1. adsorbed niobium cluster of 5 atoms on single-layer WSe<sub>2</sub>, best structure from the search, no reaction with the substrate: r²SCAN+rVV10 (remark: this method missed its lab check; the program warned about an electronic state) binding energy per atom against isolated adatoms (positive if bound) 2.39 eV, energy to detach one atom as an isolated adatom 3.70 eV, energy per atom relative to the bulk metal 2.69 eV, binding energy per atom against free atoms (positive if bound) 4.07 eV, energy to split into adsorbed clusters of 3 and 2 atoms 4.79 eV